The band of the Si-O stretch of OH bonded to Si (mixed with the motion of the slab's own bonds; bend of OH bonded to Si; the higher in wavenumber of 2 such; 8 modes per cell) at the reacting site before the step O-MoOCl3* + H → O-MoOCl2* + HCl (earlier: MoOCl4 binds at O-H and loses Cl as HCl) on α-cristobalite SiO2(101) surface with 4.9 single silanol groups per nm² (1.6 nm² supercell) was studied in rev-vdW-DF2 (remark: such values missed their lab check in r2SCAN+rVV10), where its harmonic wavenumber (intensity-weighted mean) equals 925 cm-1.